DFT results

lanthanum copper silicide La2CuSi3 in P-6m2 / DFT-PBEsol / density of states within about 0.2 eV of the Fermi level: 0.603 states/eV per atom / Drude plasma energy (mean over directions): 3.647 eV / Drude plasma energy (in the basal plane): 4.330 eV / Drude plasma energy (along c): 1.549 eV / resistivity times mean free path, ρλ (mean over directions): 17.91 10⁻¹⁶ Ω m² / resistivity times mean free path, ρλ (in the basal plane): 12.96 10⁻¹⁶ Ω m²